DFT results

Task: estimate the rev-vdW-DF2 result for the band of the O-H stretch of weakly hydrogen-bonded OH bonded to Si (the higher in wavenumber of 2 such; 2 modes per cell) at the reacting site before the step O-H* + SiMe2(NMe2)2 → O-SiMe2(NMe2)* + HNMe2 on α-cristobalite SiO2(101) with 4.9 single silanols per nm² (1.6 nm² cell) (remark: not checked against measurements).
Answer: IR intensity per cell with the field normal to the surface 5.5 km/mol